Simulation summary

According to rev-vdW-DF2, the (010) surface of Ni2Si [Pmmn] (9.4 Å film) has a density of states within about 0.2 eV of the Fermi energy of 0.640 states/eV per atom.

According to HSE06, a (001)-oriented slab of Ge₃Te₄ (~12 Å thick, outermost Te replaced by Se) (remark: doubtful) has a density of states within about 0.2 eV of the Fermi energy of 0.323 states/eV per atom.

At the PBEsol level, the (10-10) surface of ScCuIn [P-62m] (12.7 Å film) shows a density of states within about 0.2 eV of the Fermi energy of 0.609 states/eV per atom.

At the LDA level, the (11-20) surface of PdAg5Sn2 [P3m1] (4.6 Å film) shows a density of states within about 0.2 eV of the Fermi energy of 0.350 states/eV per atom.

According to r2SCAN, YRuZn2 [I4/mmm] has a density of states within about 0.2 eV of the Fermi energy of 0.348 states/eV per atom and a mean Fermi velocity ⟨vF⟩ of 6.455 10⁵ m/s.

At the PBEsol level, a (112̄0) slab of SnGe₈C [R3m, #160] (5.9 Å thick film) shows a density of states within about 0.2 eV of the Fermi energy of 0.272 states/eV per atom.

According to r2SCAN, rutile MoO₂ has a density of states within about 0.2 eV of the Fermi energy of 0.308 states/eV per atom.

At the TM level, a (100) slab of D022 NbAl₃ [I4/mmm, #139] (3.8 Å thick film) shows a density of states within about 0.2 eV of the Fermi energy of 0.917 states/eV per atom.

According to LDA, CrFe3Ir4 [I4/mmm] (remark: doubtful) has a density of states within about 0.2 eV of the Fermi energy of 1.162 states/eV per atom, a near-EF spin polarization of -14.41 % and a largest on-site spin moment of 1.952 Bohr magnetons.

At the optB86b-vdW level, the (100) surface of Au2Ag3Zn6 [C2/m] (12.5 Å film) shows a density of states within about 0.2 eV of the Fermi energy of 0.296 states/eV per atom.

At the LDA level, AgZn₄ [C2/m, #12] shows a density of states within about 0.2 eV of the Fermi energy of 0.275 states/eV per atom.

At the rev-vdW-DF2 level, MoZn₃ [Pm3̄m, #221] shows a density of states within about 0.2 eV of the Fermi energy of 0.247 states/eV per atom and a mean Fermi velocity ⟨vF⟩ of 4.784 10⁵ m/s.

At the LDA level, a (100) slab of V₇Sn [I4/mmm, #139] (10.6 Å thick film) shows a density of states within about 0.2 eV of the Fermi energy of 1.400 states/eV per atom.

At the r2SCAN level, a (010) slab of Au₂AgIn₂ [Pmmn, #59] (9.3 Å thick film) (remark: doubtful) shows a density of states within about 0.2 eV of the Fermi energy of 0.268 states/eV per atom.

According to HSE06, Hf₄TiN₅ [I4/m, #87] has a density of states within about 0.2 eV of the Fermi energy of 0.291 states/eV per atom.

According to PBEsol, a (112̄0) slab of MgSn₂As₂ [R3̄m, #166] (8.1 Å thick film) has a density of states within about 0.2 eV of the Fermi energy of 0.186 states/eV per atom.

According to r2SCAN, a (101̄0) slab of HfCu₂Al [P6₃/mmc, #194] (10.8 Å thick film) has a density of states within about 0.2 eV of the Fermi energy of 0.452 states/eV per atom.

According to r2SCAN, a (101̄0) slab of Hf₃Ti₃Ge₂Si [P6̄2m, #189] (12.1 Å thick film) has a density of states within about 0.2 eV of the Fermi energy of 0.832 states/eV per atom.

At the TASK level, La₂PdCuGe₂ [P6̄m2, #187] shows a density of states within about 0.2 eV of the Fermi energy of 0.367 states/eV per atom.

According to HSE06, a (110) slab of MoRh₃Al₂ [P4/mmm, #123] (6.1 Å thick film) has a density of states within about 0.2 eV of the Fermi energy of 0.437 states/eV per atom.

According to HSEsol, a (001)-oriented slab of CrIr₂ (thickness ≈ 8 Å, indexed as {0001} in the underlying hexagonal cell) has a density of states within about 0.2 eV of the Fermi energy of 0.771 states/eV per atom.

At the PBEsol level, a (100) slab of SrLa₅Au₆ [Cmmm, #65] (7.9 Å thick film) shows a density of states within about 0.2 eV of the Fermi energy of 0.824 states/eV per atom.

At the r2SCAN level, the (010) surface of BiSb3Te6 [Imm2] (12.6 Å film) shows a density of states within about 0.2 eV of the Fermi energy of 0.133 states/eV per atom.

According to optB88-vdW, a (110) slab of Sc₂ZrPd₃ [P4/mmm, #123] (9.1 Å thick film) has a density of states within about 0.2 eV of the Fermi energy of 0.892 states/eV per atom.